Simulation summary

compound	space group	case	functional	remark	result	lab value
YNbO4	Cmcm, no. 63	-	MACE-MPA-0 (machine-learned potential)	without LO-TO splitting	highest zone-center phonon 845 cm⁻¹	YNbO4 (M fergusonite (monoclinic), C2/c): highest zone-centre phonon 832 cm⁻¹ (Raman-active modes only, Raman spectroscopy)
TiNb2CN2	Cm, no. 8	-	HSEsol	-	calculated band gap 0.00 eV	-
FeCo	Amm2, no. 38	-	r2SCAN	doubtful: it relaxed to a cell whose proportions differ from the given one's by over 8%	magnetic moment 2.30 μB per atom	FeCo (Pm-3m): saturation moment per atom 2.4 μB (nearly complete atomic order)
TaPt2	Immm, no. 71	-	WC	doubtful: it includes the strain energy of another functional's geometry	energy relative to the I4/mmm structure -15.54 meV/atom	-
SrAl2Te4	Cccm, no. 66	-	r2SCAN	-	lowest optical phonon at the zone centre (negative if imaginary) 34.50 cm⁻¹; mean lattice thermal conductivity at 300 K 1.562 W/(m K); mean lattice thermal conductivity at 300 K with a single isotope of each element 1.577 W/(m K)	-
AgCd2GaSe4	I-42m, no. 121	-	AM05	-	calculated band gap 0.40 eV	AgCd2GaSe4 (phase not stated): band gap 1.74 eV (77 K, approximate value)
HfNbN2	P-6m2, no. 187	1 + 1 superlattice	HSE06	-	calculated band gap 0.00 eV	-
CaScS2	P63/mmc	on the lattice of CaYS2	LDA (VWN)	-	density of states within about 0.2 eV of the Fermi level 0.513 states/eV per atom	-
Nb2Pd	P4/nmm	-	PBEsol	-	volume 16.6 Å³ per atom	-
Cu3AgIn	Cm, no. 8	at 10 GPa	PBEsol	-	density of states within about 0.2 eV of the Fermi level 0.268 states/eV per atom	-
Mg3Pd6AgAu2	C2/m, no. 12	-	EAM (force field)	-	volume 16.6 Å³ per atom	-
Mg2CoPtCu4	I4/mmm, no. 139	-	SevenNet-l3i5 (machine-learned potential)	not the ground state	elastic constant C44 78.90 GPa; Poisson's ratio (Hill average) 0.343; longitudinal speed of sound in a polycrystal 4.851 km/s; transverse speed of sound in a polycrystal 2.374 km/s; elastic Debye temperature 333.0 K	-
Pb3GeO6	R-3, no. 148	on the lattice of Pb3SnO6	PBEsol	-	lowest optical phonon at the zone centre (negative if imaginary) 76.32 cm⁻¹	-
Au2Al	Fm-3m, no. 225	-	MS2	-	density of states within about 0.2 eV of the Fermi level 0.333 states/eV per atom; mean Fermi velocity 13.16 10⁵ m/s	-
CaMg2Pt3	P4/mmm, no. 123	-	PET-OMat-S (machine-learned potential)	-	elastic constant C44 58.96 GPa; Poisson's ratio (Hill average) 0.328; longitudinal speed of sound in a polycrystal 3.829 km/s; transverse speed of sound in a polycrystal 1.938 km/s; elastic Debye temperature 249.6 K	-
Pb3Si5	Cm, no. 8	-	MACE-MPA-0 (machine-learned potential)	-	elastic Debye temperature 181.8 K	-
CuIrSiS4	Imma, no. 74	-	PET-OMat-S (machine-learned potential)	-	formation energy -0.53 eV per atom	-
ordered InPSTe2.5Se0.5	P1, no. 1	+1% uniaxial strain along [010], other dimensions held	PBEsol	-	energy relative to the unstrained cell 0.359 meV/atom; uniaxial stress, positive in tension 0.370 GPa	-
Li6AgAuO2	P-6m2, no. 187	-	HSE06	-	lowest optical phonon at the zone centre (negative if imaginary) -48.46 cm⁻¹	-
ordered Cs0.5K0.5MgSb0.25As0.75	I4mm, no. 107	+1.5% biaxial strain in the (001) plane, other dimensions held	PBEsol+D3(BJ)	-	energy relative to the unstrained cell 3.092 meV/atom; mean in-plane stress, positive in tension 1.078 GPa	-
MnCu4In	F-43m, no. 216	+2% uniaxial strain along [110]	r2SCAN+rVV10	-	volume 13.7 Å³ per atom	-
TiMoZnAl	Pmmm	on the lattice of TiMoAuAl	r2SCAN	-	mean distance to the nearest neighbour 2.673 Å; mean distance from the Zn site to its 12 nearest neighbours 2.830 Å	-
La3Sn2Ga	P-3m1, no. 164	-	r2SCAN	-	formation energy -0.70 eV per atom	-
SrAlN	P4/nmm, no. 129	-	r2SCAN	-	lowest optical phonon at the zone centre (negative if imaginary) 94.64 cm⁻¹	-